{"compound": "BaVSbO6", "space_group": "P312", "method": "PET-OMAD-S (machine-learned potential)", "polycrystalline shear modulus in the Voigt-Reuss-Hill approximation [GPa]": 36.38, "VRH Young's modulus [GPa]": 96.23, "elastic stiffness constant C11 [GPa]": 196.4, "elastic stiffness constant C12 [GPa]": 104.3, "elastic stiffness constant C13 [GPa]": 50.01, "elastic stiffness constant C33 [GPa]": 94.80}
{"compound": "AgGa3As2Te2", "space_group": "P-4m2, No. 115", "method": "LDA", "V/N [Å3/atom]": 25}
{"compound": "Sc2FePd", "space_group": "P4/mmm, No. 123", "method": "PBEsol", "mean density of states in a window of roughly ±0.2 eV centred on E_F [states/eV per atom]": 0.332, "mean Fermi speed [10⁵ m/s]": 4.701}
{"compound": "Ti3AgGa2", "space_group": "P4/mmm", "method": "r2SCAN", "V/N [Å3/atom]": 16}